Calculated properties

GLLB-SC gives GaAl2P3 [Cc] (+3.6% biaxial strain in the (010) plane) a hole mass (harmonic mean over directions) of 0.336 m_e.
DFT-LDA predicts that ZnMgO2 [Pmc2_1] (under uniaxial strain of -1.6% in the [100] direction) (remark: doubtful) has a hole mass (harmonic mean over directions) of 0.998 m_e.
DFT (PBEsol) predicts that Sc3C2F [P-3m1] (remark: doubtful) has a hole mass (harmonic mean over directions) of 0.336 m_e.
r2SCAN meta-GGA gives Sn5CdS6 [Cmm2] (remark: doubtful) a hole mass (harmonic mean over directions) of 0.328 m_e.
LDA+SOC gives ScInN2 [P3m1] (remark: doubtful) a hole mass (harmonic mean over directions) of 0.649 m_e.
r2SCAN meta-GGA predicts that SnTiBiLiO6 [R3] (under uniaxial strain of +2.25% in the [11-20] direction) (remark: doubtful) has a hole mass (harmonic mean over directions) of 2.695 m_e.
DFT-LDA gives SnGe2SiO8 [Imm2] (at 4 GPa) a hole mass (harmonic mean over directions) of 1.261 m_e.
r2SCAN meta-GGA gives Mg2GeSiN4 [Pc] ([100]–[010] shear strain: +4.5%) a hole mass (harmonic mean over directions) of 1.700 m_e, an energy relative to the unstrained cell of 6.030 meV/atom and a shear stress of 3.839 GPa.
DFT (PBE) predicts that Mg4SrBaSb4 [P-3m1] (at the lattice parameters of BaSrMg4Bi4) has a hole mass (harmonic mean over directions) of 0.214 m_e.
DFT (PBEsol) gives TiZrPb2O6 [I4/m] ((001) plane strained biaxially by -1.5%) (remark: doubtful) a hole mass (harmonic mean over directions) of 0.449 m_e.
PBEsol+D3 gives In2Al3As4Sb [Cm] (on the lattice of Ga2Al3As4Sb) a hole mass (harmonic mean over directions) of 0.200 m_e.
DFT (PBE) predicts that Zr2GeSiO8 [I-4] has a hole mass (harmonic mean over directions) of 1.587 m_e.
r2SCAN meta-GGA predicts that Na2GeO3 [Cmc2_1] (at 5 GPa) has a hole mass (harmonic mean over directions) of 3.234 m_e.
DFT (PBEsol) gives SnGeSi2O8 [Immm] (+2% strain along [100], no Poisson relaxation) a hole mass (harmonic mean over directions) of 1.318 m_e, an energy relative to the unstrained cell of 5.760 meV/atom and a uniaxial stress, positive in tension of 10.27 GPa.
PBE+D3(BJ) gives GaAl2In9Te3Se9 [P31m] ((0001) plane strained biaxially by -1%) a hole mass (harmonic mean over directions) of 0.199 m_e, an energy relative to the unstrained cell of 1.501 meV/atom and a mean in-plane stress, positive in tension of -0.820 GPa.
r2SCAN meta-GGA gives Si3Ge2Sn [P3m1] a hole mass (harmonic mean over directions) of 0.145 m_e.